Computed values

Task: estimate the transition-state theory on rev-vdW-DF2//r2SCAN+rVV10 result for trimethylindium adsorbed on a full inhibitor layer of (dimethylamino)trimethylsilane (bound by SiMe3(NMe2) + H* → SiC3H9* + C2H7N; 2.5 per nm²), less one molecule per cell, on amorphous HfO₂ with 6.7 OH per 100 Å² of surface (1.19 nm² supercell) (remark: not checked against measurements; one patch of a glass that a learned potential made; with estimated vibrations).
Answer: Arrhenius activation energy of molecular desorption at 250 °C 0.90 eV, common logarithm of k_des in s⁻¹ for the molecularly adsorbed species leaving intact at 150 °C 9.2, common logarithm of k_des in s⁻¹ for the molecularly adsorbed species leaving intact at 250 °C 11.3 and common logarithm of k_des in s⁻¹ for the molecularly adsorbed species leaving intact at 350 °C 12.7